{"formula": "hexagonal ZnV3Ti2Sb3", "sg": "P63/mcm", "xc": "DFT (PBE)", "magnetic moment per atom [μB per atom]": 0.0}
{"formula": "monoclinic IrSi3P3", "sg": "Cm", "xc": "r2SCAN meta-GGA", "magnetic moment per atom [μB per atom]": 0.0}
{"formula": "orthorhombic Ir6FeMn3", "sg": "Pmma", "xc": "r2SCAN meta-GGA", "magnetic moment per atom [μB per atom]": 0.0}
{"formula": "orthorhombic GeS", "sg": "Pnma", "xc": "r²SCAN+rVV10", "magnetic moment per atom [μB per atom]": 0.0}
{"formula": "scheelite-type ZnCaF4", "xc": "HSE06 hybrid DFT", "magnetic moment per atom [μB per atom]": 0.0}
{"formula": "rhombohedral PdCaO3", "sg": "R-3", "xc": "r²SCAN+rVV10", "magnetic moment per atom [μB per atom]": 0.0}
{"formula": "monoclinic FeMn3Se5", "sg": "Cm", "xc": "r2SCAN meta-GGA", "magnetic moment per atom [μB per atom]": 0.0}
{"formula": "hexagonal MgNa3Rb3S4", "sg": "P63mc", "xc": "r²SCAN+rVV10", "magnetic moment per atom [μB per atom]": 0.0}